When a Mg substitutional on Si (site 3 of 3) in 6H-SiC (No. 186) (1/24 substitution) is calculated with PBEsol+SOC (remark: doubtful: the moment doesn't fit the electron count, so bands are partly filled on this k-mesh), the M_tot per cell is 0.625 Bohr magnetons, the largest local magnetic moment (spin contribution) is 0.070 Bohr magnetons and the maximum on-site orbital magnetic moment (absolute value) is 0.000 Bohr magnetons.
When a Co substitutional on Cd in stannite CdCu2SiTe4 (1/4 substitution) is calculated with DFT-PBEsol (remark: doubtful: the moment doesn't fit the electron count, so bands are partly filled on this k-mesh), the M_tot per cell is 2.778 Bohr magnetons and the largest local magnetic moment (spin contribution) is 1.854 Bohr magnetons.
When a Fe substitutional on Zn in chalcopyrite SnZnAs2 (1/8 substitution) is calculated with DFT (r2SCAN), the M_tot per cell is 4 Bohr magnetons and the largest local magnetic moment (spin contribution) is 3.276 Bohr magnetons.
When a Bi substitutional on S (site 4 of 5) in ordered Mg0.125Zn0.875S0.625Te0.375 (No. 8) (1/10 substitution) is calculated with r2SCAN+rVV10, the M_tot per cell is 1 Bohr magnetons and the largest local magnetic moment (spin contribution) is 0.214 Bohr magnetons.
We ran DFT (r2SCAN) on a Ni substitutional on Ga (site 2 of 2) in Ga4CdO7 (No. 15) (1/8 substitution) and found that its M_tot per cell is 3 Bohr magnetons and its largest local magnetic moment (spin contribution) is 1.959 Bohr magnetons.
We ran HLE16 on a neutral vacant K site in K2TeBr4I2 (No. 87) (calculated in a cell of 36 atoms) (remark: doubtful: the moment doesn't fit the electron count, so bands are partly filled on this k-mesh) and found that its M_tot per cell is 0.752 Bohr magnetons and its largest local magnetic moment (spin contribution) is 0.038 Bohr magnetons.
When an Au substitutional on Zn (4-fold site) in VZn2O4 (No. 74) (1/8 substitution) is calculated with N12, the M_tot per cell is 2.999 Bohr magnetons and the largest local magnetic moment (spin contribution) is 0.790 Bohr magnetons.
We ran WC on a neutral vacant Si site in a sheet of AlPSiS (calculated in a cell of 48 atoms) and found that its M_tot per cell is 2 Bohr magnetons and its largest local magnetic moment (spin contribution) is 0.264 Bohr magnetons.
When Zr substituting for Gd in GdVO4 (I41/amd) (1 in 6) is calculated with DFT (r2SCAN), the M_tot per cell is 35.98 Bohr magnetons and the largest local magnetic moment (spin contribution) is 6.938 Bohr magnetons.
We ran r2SCAN+D3(BJ)-ATM on a Na substitutional on Sr (site 2 of 2) in GaRuSr4O8 (No. 65) (12.5% Na-doped) (remark: not the ground state) and found that its M_tot per cell is 5 Bohr magnetons and its largest local magnetic moment (spin contribution) is 1.456 Bohr magnetons.
We ran r2SCAN+rVV10 on Cr substituting for Co (site 2 of 2) in Co3Se4O10Cl2 (C2/m) (1 in 6) and found that its M_tot per cell is 17 Bohr magnetons and its largest local magnetic moment (spin contribution) is 2.622 Bohr magnetons.
When F substituting for O (site 1 of 2) in RbCO2 (Pbam) (1 in 16) is calculated with mBJ, the M_tot per cell is 1 Bohr magnetons and the largest local magnetic moment (spin contribution) is 0.322 Bohr magnetons.
When a neutral vacant Sn site in Sn2Ca6O (No. 225) (calculated in a cell of 36 atoms) is calculated with DFT-PBEsol (remark: doubtful: the moment doesn't fit the electron count, so bands are partly filled on this k-mesh), the M_tot per cell is 1.5 Bohr magnetons and the largest local magnetic moment (spin contribution) is 0.022 Bohr magnetons.
When a neutral vacant As site (site 1 of 4) in Ga4BAs4Sb (No. 160) (calculated in a cell of 40 atoms) is calculated with DFT-PBEsol (remark: doubtful: the moment doesn't fit the electron count, so bands are partly filled on this k-mesh), the M_tot per cell is 0.555 Bohr magnetons and the largest local magnetic moment (spin contribution) is 0.053 Bohr magnetons.
When a Sb substitutional on Cd in ordered Mg0.5Cd0.25Zn0.25Te (No. 121) (1/4 substitution) is calculated with DFT-PBEsol (remark: doubtful), the M_tot per cell is 0.250 Bohr magnetons and the largest local magnetic moment (spin contribution) is 0.076 Bohr magnetons.
When the neutral Ga self-interstitial in GaSnCsF6 (No. 1) (calculated in a cell of 27 atoms) is calculated with N12, the M_tot per cell is 1 Bohr magnetons and the largest local magnetic moment (spin contribution) is 0.239 Bohr magnetons.
When Ga substituting for Li in ferroelectric LiNbO3 (R3c) (1 in 8) is calculated with DFT (r2SCAN) (remark: doubtful: the moment doesn't fit the electron count, so bands are partly filled on this k-mesh), the M_tot per cell is 0.783 Bohr magnetons and the largest local magnetic moment (spin contribution) is 0.106 Bohr magnetons.
When a neutral Ge vacancy in La2GeMoO8 (I-4) (48-atom cell) is calculated with r2SCAN+rVV10, the M_tot per cell is 4 Bohr magnetons and the largest local magnetic moment (spin contribution) is 0.797 Bohr magnetons.
We ran DFT (r2SCAN) on a Sb substitutional on Si in SiO2 (No. 182) (1/12 substitution) and found that its M_tot per cell is 1.002 Bohr magnetons and its largest local magnetic moment (spin contribution) is 0.258 Bohr magnetons.
We ran hybrid DFT (HSE06) on a Fe substitutional on Ir in IrCa4 (No. 221) (1/8 substitution) (remark: doubtful) and found that its M_tot per cell is 3.236 Bohr magnetons.
When a neutral vacant Ga site (site 1 of 2) in Ga2AgNaS4 (No. 82) (calculated in a cell of 32 atoms) is calculated with DFT-PBEsol, the M_tot per cell is 3 Bohr magnetons and the largest local magnetic moment (spin contribution) is 0.282 Bohr magnetons.
We ran TM on a Rh substitutional on Cd in orthorhombic SnCd2O4 (1/8 substitution) and found that its M_tot per cell is 2.938 Bohr magnetons and its largest local magnetic moment (spin contribution) is 2.208 Bohr magnetons.
We ran hybrid DFT (HSE06) on S substituting for Cl in Li2IrCl6 (R-3) (4.17% S) (remark: doubtful) and found that its M_tot per cell is 1 Bohr magnetons and its largest local magnetic moment (spin contribution) is 0.721 Bohr magnetons.
We ran DFT-PBEsol on a Mg substitutional on Ta in Ta2NiO6 (No. 136) (1/8 substitution) and found that its M_tot per cell is 5 Bohr magnetons and its largest local magnetic moment (spin contribution) is 1.193 Bohr magnetons.